DFT (r2SCAN) gives Sc4BiAsTe2 (P2/m) a Bader volume averaged over Sc sites of 12.3 Å³, a Bader volume averaged over Bi sites of 38.6 Å³, a Bader volume averaged over As sites of 32.8 Å³ and a Bader volume averaged over Te sites of 38.5 Å³.

r²SCAN+rVV10 predicts that tetragonal Fr₂PCl₅ (No. 107) has a Bader volume averaged over Fr sites of 40.9 Å³, a Bader volume averaged over P sites of 15.2 Å³ and a Bader volume averaged over Cl sites of 31.9 Å³.

DFT (r2SCAN) gives RbCd(NO2)3 (R3) a Bader volume averaged over Rb sites of 25.8 Å³, a Bader volume averaged over Cd sites of 14.4 Å³, a Bader volume averaged over N sites of 9.0 Å³ and a Bader volume averaged over O sites of 14.5 Å³.

DFT (r2SCAN) gives rhombohedral Pu₂Rh₃As (No. 166) a Bader volume averaged over Pu sites of 18.9 Å³, a Bader volume averaged over Rh sites of 17.3 Å³ and a Bader volume averaged over As sites of 16.2 Å³.

r²SCAN+U+rVV10 gives hexagonal cesium cobalt trichloride (No. 194) a Bader volume averaged over Cs sites of 35.8 Å³, a Bader volume averaged over Co sites of 10.3 Å³ and a Bader volume averaged over Cl sites of 28.6 Å³.

r²SCAN+rVV10 predicts that Ba2AuGaP (P21/m) has a Bader volume averaged over Ba sites of 28.8 Å³, a Bader volume averaged over Au sites of 35.2 Å³, a Bader volume averaged over Ga sites of 19.3 Å³ and a Bader volume averaged over P sites of 37.6 Å³.

DFT (r2SCAN) gives tetragonal TiIrAuZn (No. 99) a Bader volume averaged over Ti sites of 9.4 Å³, a Bader volume averaged over Ir sites of 19.8 Å³, a Bader volume averaged over Au sites of 21.0 Å³ and a Bader volume averaged over Zn sites of 11.1 Å³.

DFT (r2SCAN) predicts that cubic Zr₄Ru₇Ge₆ (No. 229) has a Bader volume averaged over Zr sites of 13.0 Å³, a Bader volume averaged over Ru sites of 17.2 Å³ and a Bader volume averaged over Ge sites of 16.1 Å³.